- breaking of the Si-N bond by NH2O⁻(aq) in SiN_x modeled as the cluster Si(NHSiH3)2(OH)-NHSiH3, 3 additional explicit H₂O, etchant at 1 mol L⁻¹, associative reaction path: ωB97M-V/SMD//B3LYP-D4 (remark: this method missed its lab check; ωB97M-V's Si-N barriers are far below those from measured etch rates) gas-phase electronic term ΔE‡_gas of the Gibbs energy of activation at 25 °C 71.5 kJ mol⁻¹, continuum solvation term of the activation Gibbs energy ΔG‡ at 25 °C -37.5 kJ mol⁻¹, zero-point vibrational energy (ZPVE) contribution to the Gibbs energy of activation at 25 °C 2.6 kJ mol⁻¹, thermal enthalpy contribution to ΔG‡ at 25 °C -7.2 kJ mol⁻¹, entropic contribution (−TΔS‡) to the Gibbs free energy of activation at 25 °C 19.5 kJ mol⁻¹
- aqueous cleavage of the Si-O bond of Si(OH)2-O in the ring Si(OH)2O(Si(OH)2O)3 (a cluster model of SiO2) by HF with H3O⁺, 3 extra explicit H2O, [preassociated etchant] = 1 M, associative mechanism: ωB97M-V/SMD//B3LYP-D4 (remark: this method missed its lab check) gas-phase electronic term ΔE‡_gas of the Gibbs energy of activation at 25 °C -94.1 kJ mol⁻¹, continuum solvation term of the activation Gibbs energy ΔG‡ at 25 °C 59.6 kJ mol⁻¹, zero-point vibrational energy (ZPVE) contribution to the Gibbs energy of activation at 25 °C 17.0 kJ mol⁻¹, thermal enthalpy contribution to ΔG‡ at 25 °C -4.1 kJ mol⁻¹, entropic contribution (−TΔS‡) to the Gibbs free energy of activation at 25 °C 66.9 kJ mol⁻¹
- Si(OSiH3)2F–OSiH3 + H2O (aqueous Si–O cleavage assisted by HF, SiO2 cluster model), 3 additional explicit H₂O, etchant at 1 mol L⁻¹, associative reaction path: ωB97M-V/SMD//B3LYP-D4 (remark: this method missed its lab check) gas-phase electronic term ΔE‡_gas of the Gibbs energy of activation at 25 °C 19.6 kJ mol⁻¹, continuum solvation term of the activation Gibbs energy ΔG‡ at 25 °C -17.1 kJ mol⁻¹, zero-point vibrational energy (ZPVE) contribution to the Gibbs energy of activation at 25 °C 2.1 kJ mol⁻¹, thermal enthalpy contribution to ΔG‡ at 25 °C -4.9 kJ mol⁻¹, entropic contribution (−TΔS‡) to the Gibbs free energy of activation at 25 °C 70.1 kJ mol⁻¹
- the aqueous cleavage of the Si-O bond of Si(OH)F2-OSiH3 (a cluster model of SiO2) by F⁻, 3 further explicit waters, etchant at 1 mol/L, associative path: ωB97M-V/SMD//B3LYP-D4 (remark: this method missed its lab check) gas-phase electronic term ΔE‡_gas of the Gibbs energy of activation at 25 °C 55.2 kJ mol⁻¹, continuum solvation term of the activation Gibbs energy ΔG‡ at 25 °C 5.4 kJ mol⁻¹, zero-point vibrational energy (ZPVE) contribution to the Gibbs energy of activation at 25 °C -4.4 kJ mol⁻¹, thermal enthalpy contribution to ΔG‡ at 25 °C -8.0 kJ mol⁻¹, entropic contribution (−TΔS‡) to the Gibbs free energy of activation at 25 °C 21.0 kJ mol⁻¹
- aqueous cleavage of the Si-Si bond of Si(AsH2)(SiH3)(OH)-SiH3 (a cluster model of silicon with arsenic) by HF2⁻, 3 additional explicit H₂O, etchant at 1 mol L⁻¹, associative reaction path: ωB97M-V/SMD//B3LYP-D4 (remark: this method missed its lab check) gas-phase electronic term ΔE‡_gas of the Gibbs energy of activation at 25 °C -89.2 kJ mol⁻¹, continuum solvation term of the activation Gibbs energy ΔG‡ at 25 °C 96.1 kJ mol⁻¹, zero-point vibrational energy (ZPVE) contribution to the Gibbs energy of activation at 25 °C 7.6 kJ mol⁻¹, thermal enthalpy contribution to ΔG‡ at 25 °C -1.5 kJ mol⁻¹, entropic contribution (−TΔS‡) to the Gibbs free energy of activation at 25 °C 58.6 kJ mol⁻¹
- oxidation of the Ge–H bond in the germanium cluster model GeH(GeH3)(OH)-H by HO2⁻ in water, 3 extra explicit H2O, [etchant] = 1 M, multistep oxidation pathway: ωB97M-V/SMD//B3LYP-D4 (remark: this method missed its lab check; probably too high, as this functional overestimates saddles with a long O-O bond; ωB97M-V's barriers for Ge and SiGe are far above those from measured etch rates) gas-phase electronic term ΔE‡_gas of the Gibbs energy of activation at 25 °C -5.1 kJ mol⁻¹, continuum solvation term of the activation Gibbs energy ΔG‡ at 25 °C 68.3 kJ mol⁻¹, zero-point vibrational energy (ZPVE) contribution to the Gibbs energy of activation at 25 °C -0.2 kJ mol⁻¹, thermal enthalpy contribution to ΔG‡ at 25 °C 2.5 kJ mol⁻¹, entropic contribution (−TΔS‡) to the Gibbs free energy of activation at 25 °C 46.7 kJ mol⁻¹
- Si(OH)2F–OSi(OH)3 + H2O (aqueous Si–O cleavage assisted by H3PO4, SiO2 cluster model), 3 additional explicit H₂O, etchant at 1 mol L⁻¹, associative reaction path: ωB97M-V/SMD//B3LYP-D4 (remark: this method missed its lab check) gas-phase electronic term ΔE‡_gas of the Gibbs energy of activation at 25 °C -128.5 kJ mol⁻¹, continuum solvation term of the activation Gibbs energy ΔG‡ at 25 °C 93.5 kJ mol⁻¹, zero-point vibrational energy (ZPVE) contribution to the Gibbs energy of activation at 25 °C 17.5 kJ mol⁻¹, thermal enthalpy contribution to ΔG‡ at 25 °C -7.4 kJ mol⁻¹, entropic contribution (−TΔS‡) to the Gibbs free energy of activation at 25 °C 74.3 kJ mol⁻¹
- breaking of the Si-O bond in a cluster model of SiO2, Si(OH)3-OSi(OH)3, on reaction with F⁻ in the aqueous phase, no further explicit waters, etchant at 1 mol/L, associative path: ωB97M-V/SMD//B3LYP-D4 (remark: this method missed its lab check; with so few waters the separated reactants lie too high, so the etchant seems too reactive) gas-phase electronic term ΔE‡_gas of the Gibbs energy of activation at 25 °C 14.1 kJ mol⁻¹, continuum solvation term of the activation Gibbs energy ΔG‡ at 25 °C 22.2 kJ mol⁻¹, zero-point vibrational energy (ZPVE) contribution to the Gibbs energy of activation at 25 °C 2.9 kJ mol⁻¹, thermal enthalpy contribution to ΔG‡ at 25 °C -1.4 kJ mol⁻¹, entropic contribution (−TΔS‡) to the Gibbs free energy of activation at 25 °C 2.0 kJ mol⁻¹
- the aqueous cleavage of the Si-O bond of Si(CH3)2-O in the ring Si(CH3)2O(SiH2O)2 (a cluster model of a low-k organosilicate) by OH⁻, 3 further explicit waters, etchant at 1 mol/L, associative path: ωB97M-V/SMD//B3LYP-D4 (remark: this method missed its lab check) gas-phase electronic term ΔE‡_gas of the Gibbs energy of activation at 25 °C -57.1 kJ mol⁻¹, continuum solvation term of the activation Gibbs energy ΔG‡ at 25 °C 53.3 kJ mol⁻¹, zero-point vibrational energy (ZPVE) contribution to the Gibbs energy of activation at 25 °C 7.6 kJ mol⁻¹, thermal enthalpy contribution to ΔG‡ at 25 °C -1.1 kJ mol⁻¹, entropic contribution (−TΔS‡) to the Gibbs free energy of activation at 25 °C 55.8 kJ mol⁻¹
- Ge–Si oxidation by H2O2(aq) in SiGe modeled as the GeH2(OH)-SiH3 cluster, 3 extra explicit H2O, [etchant] = 1 M, multistep oxidation pathway: ωB97M-V/SMD//B3LYP-D4 (remark: this method missed its lab check; ωB97M-V's barriers for Ge and SiGe are far above those from measured etch rates) gas-phase electronic term ΔE‡_gas of the Gibbs energy of activation at 25 °C -30.0 kJ mol⁻¹, continuum solvation term of the activation Gibbs energy ΔG‡ at 25 °C 73.9 kJ mol⁻¹, zero-point vibrational energy (ZPVE) contribution to the Gibbs energy of activation at 25 °C 2.1 kJ mol⁻¹, thermal enthalpy contribution to ΔG‡ at 25 °C -1.1 kJ mol⁻¹, entropic contribution (−TΔS‡) to the Gibbs free energy of activation at 25 °C 50.8 kJ mol⁻¹
- the aqueous oxidation of the Si-Si bond of Si(SiH3)2F-SiH3 (a cluster model of silicon) by peracetic acid, 3 further explicit waters, etchant at 1 mol/L, multistep oxidation: ωB97M-V/SMD//B3LYP-D4 (remark: this method missed its lab check) gas-phase electronic term ΔE‡_gas of the Gibbs energy of activation at 25 °C 79.5 kJ mol⁻¹, continuum solvation term of the activation Gibbs energy ΔG‡ at 25 °C -54.9 kJ mol⁻¹, zero-point vibrational energy (ZPVE) contribution to the Gibbs energy of activation at 25 °C -0.5 kJ mol⁻¹, thermal enthalpy contribution to ΔG‡ at 25 °C -0.7 kJ mol⁻¹, entropic contribution (−TΔS‡) to the Gibbs free energy of activation at 25 °C 55.7 kJ mol⁻¹
- breaking of the Si-N bond in a cluster model of SiCN, Si(NH2)3-NHCH3, on reaction with F⁻ in the aqueous phase, 3 additional explicit H₂O, etchant at 1 mol L⁻¹, associative reaction path: ωB97M-V/SMD//B3LYP-D4 (remark: this method missed its lab check; ωB97M-V's Si-N barriers are far below those from measured etch rates) gas-phase electronic term ΔE‡_gas of the Gibbs energy of activation at 25 °C -34.9 kJ mol⁻¹, continuum solvation term of the activation Gibbs energy ΔG‡ at 25 °C 29.8 kJ mol⁻¹, zero-point vibrational energy (ZPVE) contribution to the Gibbs energy of activation at 25 °C 16.3 kJ mol⁻¹, thermal enthalpy contribution to ΔG‡ at 25 °C -6.9 kJ mol⁻¹, entropic contribution (−TΔS‡) to the Gibbs free energy of activation at 25 °C 69.3 kJ mol⁻¹